r²SCAN+rVV10 predicts that the reaction O-SnBr3* + H2O → O-SnBr2(OH)* + HBr (co-reactant's ligand exchange; following O-H* + SnBr4 → O-SnBr3* + HBr; the grafted Sn is bonded to one O and one OH of the surface) on hydroxylated wurtzite ZnO(0001), with 5.6 bridging OH per nm² (1.08 nm² cell) (remark: other bonds change too; the polar slab has an unscreened field; the reference surface relaxed to a lower form; the saddle covers only part of the step; the saddle may be that of another motion) has a Bader charge of reacting Zn (TS) of 1.25 e, a Bader charge of reacting Sn (TS) of 2.11 e, a Bader charge of reacting Br (TS) of -0.62 e, a Bader charge of reacting O (TS) of -1.21 e and a Bader charge of reacting H (TS) of 0.56 e.